bare W(110) versus amorphous SiO2 with 4.1 OH per nm², initial uptake of (cyclopentadienyl)tris(dimethylamido)hafnium after the inhibitor 3-hexyne (100 Pa; a full layer wherever it stays), precursor at 10 Pa by transition-state theory on r2SCAN+rVV10 (no better than guessing on published processes) (remark: this method missed its lab check on sticking probabilities; first steps on ideal surfaces, not a film's selectivity; one patch of a glass that a learned potential made; the slab has a lower form; this approach missed its lab check on selectivity; uptake on W(110) may be too low) → log10 of the uptake rate ratio of W(110) to SiO₂ at 150 °C -31.6, log10 of the uptake rate ratio of W(110) to SiO₂ at 250 °C -27.7, log10 of the uptake rate ratio of W(110) to SiO₂ at 350 °C -25.0